Formula & Case & Theory & Remark & Result \\
\hline
interstitial F at the Σ11 (113)[1-10] symmetric tilt grain boundary in L12 Al3Sc & 0.9 solute atoms per nm² & r2SCAN + Landauer transport & this method missed its lab check on pure metals' clean boundaries; may not be converged & ΔRA relative to the clean boundary -0.17 fΩ m²; RA product 1.57 fΩ m²; average reflection probability R 47.2 %; ballistic Landauer conductance per unit area 0.3016 ×10¹⁵ S/m² \\
bcc-Mo Σ19 (116)[1-10] symmetric tilt grain boundary containing Cu & substitutional at Mo site, 3.27 solute atoms/nm² & PBEsol + Landauer transport & the same calculation in r2SCAN missed its lab check on pure metals' clean boundaries; may not be converged & ΔRA relative to the clean boundary -0.108 fΩ m²; RA product 0.712 fΩ m²; average reflection probability R 47.6 %; ballistic Landauer conductance per unit area 0.6679 ×10¹⁵ S/m² \\
Si substituting for Al at the Σ7 (321)[-111] symmetric tilt grain boundary in CsCl-type RuAl & 1.0 solute atoms per nm² & PBEsol + Landauer transport & the same calculation in r2SCAN missed its lab check on pure metals' clean boundaries; may not be converged & ΔRA relative to the clean boundary -0.020 fΩ m²; RA product 1.05 fΩ m²; average reflection probability R 59.0 %; ballistic Landauer conductance per unit area 0.5613 ×10¹⁵ S/m² \\
Ru at the Σ5 (210)[001] symmetric tilt grain boundary in fcc Cu & substituting for Cu, 7.0 solute atoms per nm² & r2SCAN + Landauer transport & this method missed its lab check on pure metals' clean boundaries; what a magnetic solute adds depends strongly on the functional; the functionals differ on the solute's moment; may not be converged & ΔRA relative to the clean boundary 0.489 fΩ m²; RA product 0.631 fΩ m²; average reflection probability R 42.2 %; ballistic Landauer conductance per unit area 0.6692 ×10¹⁵ S/m² \\
B interstitial at the Σ9 (221)[1-10] symmetric tilt GB of NiAl (CsCl structure) & 4.06 at/nm² of solute & r2SCAN + Landauer transport & this method missed its lab check on pure metals' clean boundaries; a lower structure may exist; the solute changed the boundary's structure; may not be converged & ΔRA relative to the clean boundary 0.33 fΩ m²; RA product 1.45 fΩ m²; average reflection probability R 60.6 %; ballistic Landauer conductance per unit area 0.4178 ×10¹⁵ S/m² \\
Si at the Σ11 (113)[1-10] STGB in fcc Rh & substitutional at Rh site, 1.19 solute atoms/nm² & PBEsol + Landauer transport & the same calculation in r2SCAN missed its lab check on pure metals' clean boundaries; may not be converged & ΔRA relative to the clean boundary 0.055 fΩ m²; RA product 0.256 fΩ m²; average reflection probability R 37.6 %; ballistic Landauer conductance per unit area 1.466 ×10¹⁵ S/m² \\
zinc substituted for nickel at the (110) twin boundary in MnP-structured NiSi & 2.94 at/nm² of solute & LAK + Landauer transport & the same calculation in r2SCAN missed its lab check on pure metals' clean boundaries; the solute changed the boundary's structure; may not be converged & ΔRA relative to the clean boundary 0 fΩ m²; RA product 1.19 fΩ m²; average reflection probability R 41.6 %; ballistic Landauer conductance per unit area 0.3499 ×10¹⁵ S/m² \\
Ti at the (20-21)[1-210] symmetric tilt grain boundary in hcp Ru & substitutional at Ru site, 4.18 solute atoms/nm² & r2SCAN + Landauer transport & this method missed its lab check on pure metals' clean boundaries; may not be converged & ΔRA relative to the clean boundary 0.173 fΩ m²; RA product 0.639 fΩ m²; average reflection probability R 49.0 %; ballistic Landauer conductance per unit area 0.7668 ×10¹⁵ S/m² \\
Zn occupying Mo sites at a symmetric tilt boundary in C11b MoSi$_2$ (boundary plane (112), tilt axis [1-10]) & 1.22 at/nm² of solute & PBEsol + Landauer transport & the same calculation in r2SCAN missed its lab check on pure metals' clean boundaries; may not be converged; sensitive to the cell, as the crystal has few channels & ΔRA relative to the clean boundary -2.2 fΩ m²; RA product 11.5 fΩ m²; average reflection probability R 62.4 %; ballistic Landauer conductance per unit area 0.05420 ×10¹⁵ S/m² \\
fcc Ir asymmetric Σ75 grain boundary (3 -4 0)/(2 -11 10) (52.2°) with interstitial O & number 68 of 132 candidate sites, most stable first, ranked by a machine-learned force field, solute areal density 0.9 nm⁻² & LAK + Landauer transport & the same calculation in r2SCAN missed its lab check on pure metals' clean boundaries & ΔRA relative to the clean boundary 0.085 fΩ m²; RA product 0.701 fΩ m²; ⟨R⟩ for electrons impinging from the (3 -4 0) grain 58.6 %; ⟨R⟩ for electrons impinging from the (2 -11 10) grain 57.9 %; ballistic Landauer conductance per unit area 0.8310 ×10¹⁵ S/m² \\
Σ11 (113)[1-10] symmetric tilt grain boundary of CaF2-structured CoSi$_2$ with substitutional P on Si sites & 1.07 at/nm² of solute & PBEsol + Landauer transport & the same calculation in r2SCAN missed its lab check on pure metals' clean boundaries; may not be converged & ΔRA relative to the clean boundary 0.14 fΩ m²; RA product 2.01 fΩ m²; average reflection probability R 62.0 %; ballistic Landauer conductance per unit area 0.3081 ×10¹⁵ S/m² \\
C interstitial at the (101)[010] symmetric tilt GB of θ-CuAl$_2$ & 1.08 at/nm² of solute & PBEsol + Landauer transport & the same calculation in r2SCAN missed its lab check on pure metals' clean boundaries; a lower structure of the clean boundary exists & ΔRA relative to the clean boundary 0.024 fΩ m²; RA product 0.663 fΩ m²; average reflection probability R 40.1 %; ballistic Landauer conductance per unit area 0.6054 ×10¹⁵ S/m² \\
Cu at the Σ7 (321)[-111] symmetric tilt grain boundary in fcc Al & substituting for Al, 3.35 solute atoms per nm² & PBEsol + Landauer transport & the same calculation in r2SCAN missed its lab check on pure metals' clean boundaries; may not be converged & ΔRA relative to the clean boundary 0.054 fΩ m²; RA product 0.379 fΩ m²; average reflection probability R 35.9 %; ballistic Landauer conductance per unit area 0.9469 ×10¹⁵ S/m² \\